Simulation summary

Mo2RhNi (I4/mmm, No. 139) was studied in DFT (LDA), where its lowest optical phonon at the zone centre (negative if imaginary) equals 153.5 cm⁻¹. LaAuS2 (Pmma, No. 51) was studied in PET-MAD-S 1.6 (machine-learned potential), where its lowest optical phonon at the zone centre (negative if imaginary) equals 30.95 cm⁻¹.